DFT results

PBE0-D3(BJ) on r²SCAN+rVV10 geometries run on SiO2 (amorphous, densified), one HF molecule, lowest-energy site in one cell, centered 2.6 Å from the nearest atom of the pristine glass, shortest contact H–O 1.85 Å (remark: not checked against measurements; the glass is a bond-switching model) finished: E(host + dissolved gas) − E(host) − E(free gas) = -0.32 eV